[PBEsol] one indium atom adsorbed on a 1T-phase HfS2 monolayer (remark: the same calculation in r2SCAN+rVV10 missed its lab check on barriers): hopping diffusion barrier in the easiest direction = 0.130 eV
[r2SCAN] In2O3 (amorphous), O atom (bonded to 3 In; 2.72 Å from the defect) at interstitial H (charge +1; as a hydroxyl; nearest metals In at 2.6 Å, In at 2.7 Å, In at 2.8 Å, In at 2.9 Å and In at 2.9 Å) (remark: not checked against measurements; a learned potential made the glass; without the cell's charged background, about 0.2 eV higher per unit of positive charge; with the core hole its sign may differ): initial-state O 1s binding-energy shift (relative to its element's mean in the defect-free film) = -0.34 eV, initial-state O 1s binding-energy shift (relative to the same atom without the defect) = -0.10 eV
[RPBE//r2SCAN+rVV10] α-cristobalite SiO2(101) with 4.9 F atoms per nm², ligand transfer F* + SiBr(CH3)3 → Br* + SiF(CH3)3, which hands Br to a top Si atom (originally bonded to 3 O and 1 F), 1.63 nm² surface cell (remark: not checked against measurements): adsorption energy before reaction (negative if bound) = 0.26 eV, reaction energy (from the separated reactants to the separated products) = 0.24 eV, reaction energy (from the separated reactants to the adsorbed products, before desorption) = 0.44 eV, desorption energy of the gaseous product = -0.20 eV
[ωB97M-V/SMD//B3LYP-D4 with 12 explicit outer waters] reaction [Fe(CN)(H2O)5]²⁺ + CN⁻ ⇌ [Fe(CN)2(H2O)4]⁺ + H2O in aqueous solution, ligand, in any protonation state: cyanide (remark: this method missed its lab check; the method's mean absolute error on like measurements is 2.5 log units; a structure keeps a stray imaginary mode): log10 of the binding constant at 25 °C = 4.9, standard Gibbs energy of reaction at 25 °C = -27.9 kJ/mol
[r2SCAN] amorphous In-Ga-Zn oxide (In:Ga:Zn = 3:2:1), O atom (of a hydroxyl; neighbours Ga at 1.99 Å (which has 5 O), Ga at 2.04 Å (6 O); H at 0.984 Å; 0.98 Å from the defect) at interstitial H (charge -1; as a hydroxyl; nearest metals Zn at 2.4 Å, Ga at 2.4 Å, Ga at 2.5 Å, Ga at 2.7 Å and In at 2.9 Å) (remark: not checked against measurements; a learned potential made the glass; metals trap two of the electrons, and in HSE06 such forms are almost never as stable as charge +1; includes a lasting rearrangement of the glass; without the cell's charged background, about 0.2 eV higher per unit of positive charge; with the core hole its sign may differ): initial-state O 1s binding-energy shift (relative to its element's mean in the defect-free film) = -0.13 eV, initial-state O 1s binding-energy shift (relative to the same atom without the defect) = -0.21 eV
[PBEsol] Ru(0001) surface with a (2×2) overlayer of O in hcp hollows at 0.25 ML coverage, band of the Ru-O stretch of O bonded to four Ru (one mode per cell) at the reacting site after the step RuCp2 → Ru(C5H5)* + C5H5*, cell area 1.0 nm² (remark: not checked against measurements; the product may have lower forms): infrared intensity (per cell, field normal to the surface) = 0.0 km/mol
[HSE06] Ge, Bi–vacancy pair, at the measured lattice, charge -2, spin 1/2, about Cs symmetry, nucleus: Ge with 4 Ge at 2.45 to 2.46 Å, 4.24 Å from the atom with the most spin, mean of 2 alike (remark: probably depends on the cell's size; sensitive to the k-mesh): net spin on the atom (in its Voronoi cell) = 0.017 electrons, net s spin on the atom (in its PAW sphere) = 0.001 electrons, net p spin on the atom (in its PAW sphere) = 0.010 electrons
[LAK on r2SCAN geometries] amorphous In-Ga-Zn oxide (In:Ga:Zn = 2:1:2), Ga atom (bonded to 4 O at 1.80 to 1.98 Å), defect-free, quenched sample 6 (remark: such values missed their lab check; a learned potential made the glass): quadrupole coupling C_Q of ⁷¹Ga = 28.9 MHz